DFT results

Compound  System  Theory  Remark  Calculated mean energy of the lowest majority-spin impurity band in the gap (above the valence band edge) [eV]  Calculated bottom of the lowest majority-spin impurity band in the gap (above the valence band edge) [eV]  Calculated top of the lowest majority-spin impurity band in the gap (above the valence band edge) [eV]  Filling of the lowest majority-spin impurity band in the gap [%]  Share on Ge of the lowest majority-spin impurity band in the gap [%]  Share on Ge's neighbors of the lowest majority-spin impurity band in the gap [%]
cubic BN (F-43m) with Ge on 1.56% of the N sites (1.3×10²¹ cm⁻³)  periodic array of neutral dopants, at the undoped r2SCAN lattice, site symmetry 3m, no spin-orbit coupling  HSE06 on r2SCAN geometries  not checked against measurements; another form is close in energy, and other methods may prefer it  1.44  1.26  1.85  100  34  29